We ran GGA-PBEsol on monoclinic ordered In0.4Ga0.6As [C2] and found that its heat of formation is -0.26 eV per atom.